{"compound": "MoSc₂O₆", "space_group": "P321, No. 150", "system": "ion: O, by: vacancy, directions: 1", "method": "a learned potential (on structures that it relaxed and DFT didn't)", "O vacancy migration barrier along the lowest-energy path (machine-learning potential) [eV]": 1.34}